{"compound": "one added water molecule (whole or as two hydroxyls) in amorphous In-Ga oxide (In:Ga = 1:5)", "system": "at a site beside a void where it rests at charge 0 as two hydroxyls, with O bonded to Ga at 1.94 Å, In at 2.18 Å, In at 2.62 Å, and O bonded to Ga at 2.06 Å, In at 2.15 Å", "method": "HSE06", "remark": "a learned potential made the glass; not checked against measurements, and a related check on crystals missed; one site in one model; includes a lasting rearrangement of the glass", "energy difference ΔE (two hydroxyls minus intact molecule) [eV]": -0.31}
{"compound": "bare InP(110)", "system": "N atom (in C2H6N; bonded to 2 C, and to In of the surface) of the adsorbed product of the step Ti(NMe2)4 → Ti(NMe2)3* + NMe2*, coverage 0.68 per nm²", "method": "HSE06 ΔSCF on r2SCAN+rVV10 geometries", "remark": "its lab check passed, but had no case like this; the product may have lower forms", "N 1s BE (vs. E_vac of the adsorbate-free surface, one-point calibration to experiment) [eV]": 401.77}
{"compound": "reaction RuCp2* → Ru(cyclo[CCHCHCHCH])(Cp)* + H* on Ru(10-15) precovered with 1.8 (Cp) per nm²", "system": "1.69 nm² cell", "method": "optB88-vdW//rev-vdW-DF2", "remark": "the same calculation in rev-vdW-DF2 missed its lab check on clean surfaces' barriers; an adsorbate's ring lies on the surface, and has nearly left its metal", "transition-state energy relative to the adsorbed reactant [eV]": 0.41}
{"compound": "reaction Ti(N(CH3)2)2Cl2* + SiH3* → Ti(N(CH3)2)2Cl* + SiH3Cl* on Si/Ti-terminated Ti5Si3(0001)", "method": "optB88-vdW//rev-vdW-DF2", "remark": "this method puts whole depositions too far uphill; the program warned about an electronic state", "surface reaction energy ΔE, each adsorbate in its own cell [eV]": 0.22}
{"compound": "α-quartz SiO₂", "space_group": "P3₂21", "system": "lithium-zirconium pair (Liᵢ–Zr(Si)), net spin 1 μB at charge 0 and 0 μB at charge -1", "method": "HSE06", "remark": "a lower electronic state was found; such energies were too low in their lab check", "vertical absorption energy for exciting an electron from the defect at charge -1 to the conduction band [eV]": 5.08, "vertical emission energy for radiative hole capture at charge state -1 [eV]": 2.74}
{"compound": "amorphous In-Ga oxide (In:Ga = 1:1)", "system": "O atom (bonded to 4 In; 3.24 Å from the defect) at an O vacancy with one H 2.5 Å away (charge -1; as H on metal; the missing O was bonded to 3 In; the metals nearest to the vacant site are In at 1.6 Å, In at 1.9 Å, In at 2.2 Å, Ga at 3.2 Å and In at 3.5 Å)", "method": "HSE06 on r2SCAN geometries", "remark": "such values missed their lab check; a learned potential made the glass; metals trap two of the electrons, and in HSE06 such forms are almost never as stable as charge +1; the sign means little, as η is near 1", "¹⁷O quadrupole coupling constant (C_Q) [MHz]": -2.44}
{"compound": "In-Ga-Zn oxide (amorphous, 2:1:3 metal atomic ratio)", "system": "Ga atom (bonded to 5 O; 2.51 Å from the defect) at interstitial H (charge -1; as a hydroxyl; nearest metals Zn at 2.4 Å, Zn at 2.5 Å, Ga at 2.5 Å, In at 2.8 Å and Ga at 3.0 Å)", "method": "HSE06 on r2SCAN geometries", "remark": "such values missed their lab check; a learned potential made the glass; metals trap two of the electrons, and in HSE06 such forms are almost never as stable as charge +1; includes a lasting rearrangement of the glass", "gallium-71 quadrupolar coupling C_Q [MHz]": 13.7}
{"compound": "rock-salt MgO", "system": "substitutional lead on the magnesium site (Pb(Mg)), net spin 1 μB at charge +1 and 0 μB at charge 0", "method": "r2SCAN", "remark": "this method missed its lab check", "charge-state transition level (+1/0) referenced to the VBM [eV]": 2.36, "charge-state transition level (+1/0) under the CBM [eV]": 3.33}
{"compound": "cubic Y2O3", "space_group": "Ia-3", "system": "Si on Y's site next to Zr on Y's site, charge +1, spin 1/2, on the Y site with 6 O at a mean 2.28 Å and the Y site with 6 O at a mean 2.28 Å, about C1 symmetry, nucleus: O with 3 Y at 2.25 to 2.28 Å and 1 Zr at 2.27 Å, 2.27 Å from the atom with the most spin", "method": "r2SCAN on HSE06 geometries", "remark": "this charge is never the stable one", "CQ(¹⁷O) [MHz]": -1.28, "spin-up minus spin-down electron count in the atom's Voronoi cell [electrons]": 0.068}
{"compound": "interstitial C near the interface of nitrided SiO2 on the polar faces of 4H-SiC", "system": "0.6 Å into the amorphous SiO2 from interface 2, the C face, (000-1), of 4H-SiC against nitrided SiO2, bonded to 1 N + 1 O + 1 Si at charge +2, bonded to 1 N + 1 O + 2 Si at charge -2", "method": "HSE06", "remark": "one site in one model; includes a wider rearrangement of the stack; this method missed its lab check", "optical transition level for charge 0 → -1 above EV of 4H-SiC [eV]": 3.69, "reorganisation energy released in charge state -1 after vertical charge transition from 0 [eV]": 0.72, "optical transition level for charge -1 → 0 above EV of 4H-SiC [eV]": 2.04, "reorganisation energy released in charge state 0 after vertical charge transition from -1 [eV]": 0.93, "configuration-coordinate difference ΔQ between the 0 and -1 charge states [amu^½ Å]": 1.4}
{"compound": "Sb on Ta's site in amorphous Ni50Ta50", "system": "mean over sites", "method": "RPBE on r2SCAN geometries", "remark": "not checked against measurements; a learned potential made the glass; only 2 sites gave a value", "substitutional defect formation energy (bulk Sb and bulk Ta reservoirs) [eV]": 0.24}
{"compound": "H/Ge(110) at a coverage of one H on every top-layer Ge atom", "system": "etch step (*Ge)(*GeH)2GeH + NF2(g) → (*Ge)(*GeH)2Ge• + NHF2(g) (NF2• taking H), 1.36 nm² cell", "method": "RPBE//r2SCAN+rVV10", "remark": "r2SCAN+rVV10 missed its lab check on barriers; semilocal DFT tends to lower or remove radicals' barriers", "E(TS) − E(adsorbed reactants) [eV]": 0.21, "ΔE‡ measured from the separated reactants [eV]": 0.28, "energy barrier for the back reaction from the adsorbed product complex [eV]": 0.51, "overall activation barrier including desorption (largest uphill energy difference from any state to a later one) [eV]": 0.28}
{"compound": "N2 adsorbed on bare Al(111)", "system": "coverage 0.91 per nm², intact", "method": "rev-vdW-DF2", "remark": "the same calculation in r2SCAN+rVV10 missed its lab check", "adsorption energy (negative if bound) [eV]": -0.08}
{"compound": "In-Ga-Zn oxide (amorphous, 3:1:1 metal atomic ratio)", "system": "O atom (bonded to 4 In; 3.19 Å from the defect) at interstitial H (charge -1; as H on metal; nearest metals In at 1.9 Å, In at 1.9 Å, Ga at 3.2 Å, Ga at 3.3 Å and Ga at 3.3 Å)", "method": "r2SCAN", "remark": "such values missed their lab check; a learned potential made the glass; usually not the lowest form at this charge", "¹⁷O quadrupole coupling constant (C_Q) [MHz]": 3.35, "quadrupole asymmetry parameter η": 0.70}
{"compound": "the reactant complex of the gas-phase protolysis W(CH3)5(NH2) + NH3 → W(CH3)4(NH2)2 + CH4", "system": "singlet", "method": "ωB97X-D3(BJ)", "tungsten–carbon distance for the bond that the reaction cleaves [Å]": 2.24, "W–C Mayer BO (bond cleaved in the reaction)": 1.00, "hydrogen–nitrogen distance for the bond that the reaction cleaves [Å]": 1.01, "H–N Mayer BO (bond cleaved in the reaction)": 0.95, "distance between the W and N atoms that become bonded in the reaction [Å]": 2.31, "MBO(W–N) for the bond formed during the reaction": 0.48}
{"compound": "Cu", "space_group": "Fm3̄m", "system": "ordered alloy with Ru substituting for 1 of 16 Cu atoms, neutral Cu15Ru cell of symmetry Im-3m, in tension along [110], other stresses relaxed", "method": "RPBE", "tensile Cauchy stress σ at a strain of 10% [GPa]": 3.75}
{"compound": "wurtzite AlN", "space_group": "P63mc", "system": "Ti on Al's site next to Zr on Al's site, charge +1, spin 1/2, about Cs symmetry, nucleus: Al with 4 N at 1.86 to 1.90 Å, 3.23 Å from the atom with the most spin, mean of 2 alike", "method": "HSE06", "remark": "the isotropic part lacks core polarization", "²⁷Al isotropic hyperfine coupling constant [MHz]": 4.46, "b(²⁷Al) = (A∥ − A_iso)/2 [MHz]": 0.77}
{"compound": "α-Al2O3", "space_group": "R-3c", "system": "interstitial Pt, charge -1, spin 1/2, about C1 symmetry, nucleus: Pt with 3 O at 2.15 to 2.24 Å and 4 Al at 2.29 to 2.31 Å, part of the defect and with the most spin", "method": "HSE06", "remark": "transition-metal guests' couplings missed their lab check; this charge is never the stable one", "principal component of A(¹⁹⁵Pt) with the smallest absolute value [MHz]": 18620, "principal component of A(¹⁹⁵Pt) with the middle absolute value [MHz]": 18642, "largest-magnitude principal value of the ¹⁹⁵Pt hyperfine tensor [MHz]": 18902, "core contribution to the ¹⁹⁵Pt Fermi-contact term (A1c) [MHz]": 74.7}
{"compound": "adsorbed Cr monomer at a type-B step (triangular microfacet) on Ag(111)", "method": "transition-state theory on PBEsol with r2SCAN+rVV10's prefactor", "remark": "the same calculation in r2SCAN+rVV10 missed its lab check on barriers; only a scale, as the barrier is under 3 kT", "adatom jump rate per path on the terrace at 25 °C [s⁻¹]": 3.4e+11, "adatom jump rate per path on the terrace at 100 °C [s⁻¹]": 4.6e+11, "adatom jump rate per path on the terrace at 250 °C [s⁻¹]": 6.6e+11, "adatom jump rate per path on the terrace at 400 °C [s⁻¹]": 8e+11}
{"compound": "product complex of the gas-phase ligand exchange Nb((CH3)3CN)(N(CH3)2)3 + BCl3 → Nb((CH3)3CN)(N(CH3)2)2Cl + BCl2N(CH3)2", "system": "singlet", "method": "PBE0-D3(BJ)//ωB97X-D3(BJ)", "remark": "not checked against measurements", "H − H(separated reactants) at 298 K [kJ mol⁻¹]": -272.9}
{"compound": "In-Ga-Zn oxide (amorphous, 1:2:1 metal atomic ratio)", "system": "O atom (neighbours Ga at 1.78 Å (which has 4 O), Ga at 1.80 Å (4 O); 3.77 Å from the defect) at an O vacancy (charge 0; the missing O was bonded to 1 In and 2 Ga; nearest metals Ga at 1.4 Å, Ga at 1.5 Å, In at 3.3 Å, In at 3.4 Å and Ga at 3.5 Å), 1 eV broadening, energy scale calibrated to ZnO's measured peak", "method": "r2SCAN with a full core hole", "remark": "such values missed their lab check; a learned potential made the glass; includes a lasting rearrangement of the glass", "oxygen K-edge XAS onset (0.25 Mb cross-section threshold) [eV]": 531.76, "absorption-weighted mean photon energy ⟨E⟩ at the O K edge from 528 to 548 eV [eV]": 538.67, "O K-edge XANES peak energy (peak 1 of 4) [eV]": 534.3, "O K-edge absorption peak energy (2nd of 4 peaks) [eV]": 537.9, "position of the 3rd of 4 oxygen K-edge X-ray absorption peaks [eV]": 544.5, "oxygen K-edge absorption peak energy (4th of 4 peaks) [eV]": 547.1}
{"compound": "interstitial Ti in Si-rich a-SiN:H (13 at.% H)", "system": "mean over cells' lowest sites", "method": "PBEsol on r2SCAN geometries", "remark": "not checked against measurements; the glass is a bond-switching model; this method may prefer other sites; the guest binds to a flaw of the glass in some cells; inside a band", "charge-state transition level (+3/+2) referenced to the VBM [eV]": -0.74}
{"compound": "CH3C(CH2)NC(CH3)NCH(CH2)CH2 adsorbed on Al-terminated NiAl(100)", "method": "r2SCAN+rVV10//rev-vdW-DF2", "remark": "the same calculation in rev-vdW-DF2 missed its lab check", "energy of formation from CH₄(g), NH₃(g) and H₂(g) [eV]": 5.29}
{"compound": "bare Mo(110) surface", "system": "loss peak (mostly the umbrella of CH3 bonded to Si) in the infrared difference spectrum (after less before, reacting groups only, field normal to the surface, 20 cm-1 line width) of the step F* + SiMe3* → SiMe3F (earlier: SiMe3F dissociates at its bond to F), 1.1 nm² cell", "method": "r2SCAN+rVV10", "remark": "such values missed their lab check in r2SCAN+rVV10; the product may have lower forms", "wave number (harmonic) [cm-1]": 1240}
{"compound": "hydroxyl-covered monoclinic ZrO₂(1̄11) with a bridging OH density of 4.5 × 10¹⁴ cm⁻²", "system": "surface Zr atom (bonded to 7 O, and to O of the adsorbate; 1.2 Å below the adsorbate-free surface's top heavy atom) beside intact adsorbed CoCp(CO)2, coverage 0.75 per nm²", "method": "r2SCAN on r2SCAN+rVV10 geometries", "net Bader charge of the zirconium atom in the ground state [e]": 2.69}
{"compound": "reaction MoCl₅* + SiI₃* → MoCl₄* + SiClI₃* on Mo/Si-terminated tetragonal MoSi₂(110)", "method": "rev-vdW-DF2", "remark": "this method puts whole depositions too far uphill", "surface reaction energy ΔE, each adsorbate in its own cell [eV]": -0.01}
{"compound": "triclinic ordered GeSe₀.₂₅S₀.₇₅", "space_group": "P1̄", "system": "substitutional antimony on the selenium site (Sb(Se)), an ordered alloy", "method": "DD-RSH-CAM", "remark": "may be too deep; this method missed its lab check", "charge-state transition level (0/−1) referenced to the VBM [eV]": 0.48, "charge-state transition level (0/−1) under the CBM [eV]": 1.09}
{"compound": "orthorhombic TiSi", "space_group": "Pnma", "system": "copper diffusing by the vacancy mechanism, on Si's site, paired with a vacancy of Si, axes b < c < a", "method": "PBEsol on r2SCAN geometries", "remark": "the same calculation in r2SCAN missed its lab check; an upper bound", "diffusion activation energy at constant vacancy concentration [eV]": 2.90}
{"compound": "Mg at the Σ11 [11̄0] symmetric tilt grain boundary with (113) boundary plane in fcc Rh", "system": "substituting for Rh, 1.19 solute atoms per nm²", "method": "LAK + Landauer transport", "remark": "the same calculation in r2SCAN missed its lab check on pure metals' clean boundaries; may not be converged", "increase in resistance-area product over the clean boundary [fΩ m²]": 0.066, "area-specific resistance [fΩ m²]": 0.252, "average probability of electron reflection [%]": 37.5, "area-normalised Landauer conductance, G/A [×10¹⁵ S/m²]": 1.485}
{"compound": "niobium impurity at the CSL Σ5 (310)[001] symmetric tilt boundary in fcc iridium", "system": "one solute atom per 0.94 nm²", "method": "r2SCAN", "remark": "this method missed its lab check", "segregation energy at the most stable site, relative to a substitutional site in bulk Ir (negative = favorable segregation) [eV]": -0.34}
{"compound": "(110) surface of tantalum carrying 0.8 F per nm² on the terrace", "system": "etch step *TaF3 + *F → TaF4(g) (the Ta is an adatom, and takes F from the terrace), 1.23 nm² cell", "method": "rev-vdW-DF2//r2SCAN+rVV10", "remark": "not checked against measurements; a higher saddle may lie on the way", "energy barrier of the back reaction from the adsorbed products [eV]": 0.71}
{"compound": "SiH₃CH₃(ad) → SiH₂CH₃(ad) + H(ad) on Co/Si-terminated CoSi(100) precovered with CH₃ at 6.8 × 10¹⁴ cm⁻²", "system": "1.17 nm² cell", "method": "rev-vdW-DF2", "remark": "the layer rearranges into a higher form than its reference, and a lower one may exist", "Si-H separation at the saddle point for the dissociating bond [Å]": 2.41, "modulus of the imaginary harmonic frequency of the transition structure on a rigid slab [cm-1]": 499, "net Bader charge on the adsorbate in the activated complex [e]": -0.16, "ZPE(TS) − ZPE(reactant state) [eV]": -0.09}